formula  theory  remark  result
hexagonal ZrB2(10-11) deposited on monoclinic HfO2(11-1)  r2SCAN+rVV10 with HSE06 band edges  this method failed a lab check: a barrier's change between two metals on one substrate  φ_Bn 1.99 eV; φ_Bp 3.67 eV
monolayer GaTe on TiS2  r2SCAN+rVV10 with HSE06 band edges  this method failed a lab check: a barrier's change between two contacts, against spectra  φ_Bn 1.78 eV; φ_Bp 0.344 eV
cubic HfN(100) deposited on hexagonal BeO(11-20)  r2SCAN+rVV10 with HSE06 band edges  this method failed a lab check: a barrier's change between two metals on one substrate  φ_Bn 4.19 eV; φ_Bp 5.40 eV
Hf(0001) on Sr-ended SrHfO3(101) (orthorhombic perovskite structure)  r2SCAN+rVV10 with HSE06 band edges  -  φ_Bn 1.43 eV
cubic Pd3Sn(100) deposited on cubic SrO(100)  r2SCAN+rVV10 with HSE06 band edges  this method failed a lab check: a barrier's change between two metals on one substrate  φ_Bn 2.55 eV; φ_Bp 2.22 eV
hexagonal PtSb(10-10) deposited on cubic SrO(100)  r2SCAN+rVV10 with HSE06 band edges  this method failed a lab check: a barrier's change between two metals on one substrate  φ_Bn 2.87 eV; φ_Bp 1.90 eV
rhombohedral Ti8C5(0001) deposited on trigonal MgO2H2(0001)  r2SCAN+rVV10 with HSE06 band edges  this method failed a lab check: a barrier's change between two metals on one substrate  φ_Bn 1.22 eV; φ_Bp 5.33 eV
monoclinic TaSb2(001) deposited on cubic KBr(110)  r2SCAN+rVV10 with HSE06 band edges  this method failed a lab check: a barrier's change between two metals on one substrate  φ_Bn 2.99 eV; φ_Bp 2.53 eV